First-principles data

Crystal & Case & Functional & Remark & ¹⁷O quadrupole coupling constant (C_Q) [MHz] & Quadrupole asymmetry parameter η \\
\hline
am-InGaZnO4 & O atom (bonded to 2 In and 2 Zn; 2.92 Å from the defect) at an O vacancy holding two H (charge +2; as one H on metal and a hydroxyl; the missing O was bonded to 3 In and 1 Zn; nearest metals Zn at 1.7 Å, In at 2.2 Å, In at 2.3 Å, In at 2.5 Å and Zn at 3.0 Å) & r2SCAN & such values missed their lab check; a learned potential made the glass & -2.73 & 0.66 \\